DFT results

According to r2SCAN+rVV10, a freestanding (0001)-oriented film of wurtzite ZnO (P63mc, 6 cation layers thick) (no adsorbates) (remark: not checked against measurements; the relaxation didn't fully converge; it may have no barrier to the lower form; only metastable) has a mean M–(μ_4-O) bond distance on the face with positive bound charge of 1.96 Å and an average q_Bader of O bound to 4 cations (P+ face) of -1.28 e.
At the DFT (r2SCAN) level, molybdenum substituted for silicon at the (114)[1-10] symmetrical tilt grain boundary in C11b-structured WSi2 (solute swapped for a Si atom 1.7 Å from the plane of the boundary, one per 0.82 nm² of boundary area) (remark: not checked against measurements) shows a solute segregation energy, referenced to a substitutional site in bulk WSi2 (negative values favour segregation) of -1.87 eV.
At the DFT (r2SCAN) level, Ir migration by the interstitial mechanism in Zr in P63/mmc shows a m_Ir, lowest-energy state of 0 Bohr magnetons, a relaxation volume in the lowest-energy state of 20.9 Å^3 and a shortest Ir-Zr distance in the lowest-energy state of 2.54 Å.
According to harmonic transition-state theory on RPBE//rev-vdW-DF2, the splitting of surface-bound HCOOH into surface-bound HCOO and H on the rhodium (211) surface already carrying 1.7 ethylcyclopentadienyl ligands per square nanometer (simulation cell of 1.78 nm² in the surface plane) (remark: any barrier to entering the layer is left out) has a base-10 logarithm of the reaction probability per incident gas molecule at 300 °C, if not blocked by the layer of -2.9.
At the HSE06 + one-dimensional multiphonon theory level, an Ag dopant on an Al site in wurtzite aluminum nitride in P63mc (overall spin moment 3 μB when the defect charge is +1, 2 μB when it is 0) (remark: such values missed their lab check badly, and real capture can be far faster) shows a direct multiphonon hole capture cross-section at 300 K, charge state 0 of 1.6e-17 cm², a direct multiphonon hole capture cross-section at 150 K, charge state 0 of 1.8e-17 cm², a direct multiphonon hole capture cross-section at 450 K, charge state 0 of 1.8e-17 cm², a direct multiphonon hole capture coefficient at 300 K for the defect in charge state 0 of 1.5e-10 cm³/s and an activation energy of the hole capture cross section near 300 K for charge state 0 of 0.00 eV.
According to hybrid DFT (HSE06), interstitial Ar in ferroelectric LN (remark: the carriers may be the host's own; a lower state may be missing; the guest may have taken a host atom's site; a further charge may be stable; this method missed its lab check) has a highest thermodynamically stable charge state of 4 e and a lowest value of q among the stable charge states of 0.00 e.
At the DD-PBE0 on HSE06 geometries level, a vanadium dopant on an Al site in alpha-aluminum oxide in R-3c (charge +1, spin 1/2, about C1 symmetry, nucleus: O with 3 Al at 1.87 to 2.00 Å and 1 V at 2.00 Å, 2.0 Å from the atom with the most spin) shows a ¹⁷O A_iso of -0.21 MHz, an axial component of the ¹⁷O hyperfine tensor, (A∥ − A_iso)/2 of -3.14 MHz, a ¹⁷O quadrupole coupling constant of 2.85 MHz and a Voronoi spin population of the atom of 0.012 electrons.
According to r2SCAN-D4/SMD//B3LYP-D4 with no outer waters, the aqueous equilibrium [As(HPO4)(OH)4]⁻ + H3PO4 ⇌ [As(H2PO4)2(OH)4]⁻ (ligand, in any protonation state: phosphate) (remark: not checked against measurements, and ωB97M-V/SMD's mean absolute error on binding constants is 9.3 log units) has a log_10 K (25 °C) of 2.1.
According to RPBE//rev-vdW-DF2, cleavage of Si3H8* into SiH3SiHSiH3* and H* on NiSi(111) with Ni/Si termination and 1.9 preadsorbed Cp per nm² (simulation cell of 1.54 nm² in the surface plane) (remark: the saddle has no imaginary mode on a rigid slab; getting through the layer probably has a higher barrier) has a reverse activation barrier from the separately adsorbed products of 1.63 eV and a saddle-point energy with respect to the gaseous reactant of 0.61 eV.
According to RPBE, In diffusion along the coincidence interface of Cu(111) with N-terminated WC-type TaN(0001) (matched at 4:3 surface cells, rotated by 30°, TaN strained by -0.6% and -0.6%) (remark: the same calculation in r2SCAN missed its lab check; an idealized interface) has an activation enthalpy of diffusion in the [-101] direction, including any defect formation enthalpy of 0.60 eV, an activation enthalpy of diffusion in the [1-21] direction, including any defect formation enthalpy of 0.60 eV, a minimum activation energy over directions, referenced to bulk diffusion of -0.87 eV and an Ea,gb(min) − Ea,bulk + ΔE_seg of -0.97 eV.
At the r2SCAN+rVV10 level, the reaction Si-O + NH3 → Si-NH2 + H-O of one molecule with one Si-O bond in vitreous ZrSiO4 (single site chosen for a low-energy product: bond length 1.68 Å, Si under attack bound to 4 O, departing O bound to 1 Si and 2 Zr with angles of 101° and 129° to that bond) (remark: barely checked against measurements; a learned potential made the glass; other bonds change too; probably about 0.2 eV too low, to judge by coupled cluster on molecules; the search is unsure in glasses with a metal) shows an energy of the transition state with respect to the separated reactants (free molecule and glass) of 1.38 eV.
At the DD-PBE0 on HSE06 geometries level, the O self-interstitial complexed with a Zr dopant on a La site in A-type lanthana (charge 0, spin 1/2, about Cs symmetry, nucleus: O with 1 Zr at 2.02 Å, 1 O at 2.12 Å and 2 La at 2.47 Å, part of the defect, 2.12 Å from the atom with the most spin) (remark: this charge is never the stable one) shows a ¹⁷O A_iso of -77.0 MHz, an axial component of the ¹⁷O hyperfine tensor, (A∥ − A_iso)/2 of -72.1 MHz, a ¹⁷O quadrupole coupling constant of -7.77 MHz and a Voronoi spin population of the atom of 0.457 electrons.